Simulation summary

monoclinic CdIn₂ (space group C2/m), (001) facet, 7.6 Å slab
functional: DFT-PBEsol
WF: 4.1 eV

orthorhombic TiMoSi₂ (space group Pmn2₁), (100) facet, 7.9 Å slab
functional: DFT-PBEsol
WF: 4.4 eV

Mn2Fe2Co (space group Cm), (010) surface, 4.8 Å film
functional: vdW-DF-cx
remark: doubtful
WF: 4.2 eV

trigonal PdTeSe (space group P3m1), (112̄0) facet, 9.9 Å slab
functional: DFT-PBE
WF: 4.6 eV

rhombohedral NiCu₃ (space group R3̄m), (112̄0) facet, 7.5 Å slab
functional: DFT-PBEsol
WF: 4.5 eV

Zr3Si2, (100) film, about 11 Å thick, with Ga for the outermost Si
functional: DFT-PBE
WF: 3.7 eV

tetragonal Be₃Ni (space group I4/mmm), (100) facet, 7.8 Å slab
functional: DFT-r2SCAN
WF: 4.6 eV

TaN, (101̄0) surface slab, about 7 Å thick, with niobium in place of the outermost tantalum
functional: r2SCAN+SOC
WF: 4.2 eV

HfWNi₄, (100) surface slab, t_film ≈ 8 Å, surface ∥ parent {001}_tet, Co replacing the outermost Ni
functional: DFT (LDA)
remark: doubtful
WF: 4.3 eV

rhombohedral SrSi₂ (space group R3̄m), (112̄0) facet, 3.9 Å slab
functional: DFT-PBEsol
WF: 2.6 eV

PdNb₂S₃Se₃, neutral V_Nb (next to 4 S and 3 Se) in a sheet, simulation box of 27 atoms
functional: DFT-r2SCAN
remark: doubtful
WF: 5.2 eV

tetragonal Au₃Cu (space group P4/mmm), (110) facet, 8.1 Å slab
functional: DFT-PBEsol
WF: 5.1 eV

WSe₂, Nb_W in a sheet, doped with 25% niobium
functional: r2SCAN+D3(BJ)-ATM
WF: 5.4 eV

monoclinic TiIrSi₂ (space group P2₁/m), (010) facet, 6.0 Å slab
functional: DFT-PBE
WF: 4.8 eV

hexagonal In (space group P6₃/mmc), (0001) facet, 5.4 Å slab
functional: DFT-PBEsol
WF: 4.1 eV
experiment: In (tetragonal, In type, I4/mmm): work function = 4.08 eV

rhombohedral Sb, (0001) facet, 11.0 Å slab
functional: PW91
WF: 4.5 eV
experiment: Sb (R-3m): work function = 4.56 eV (approximate, photoelectric threshold)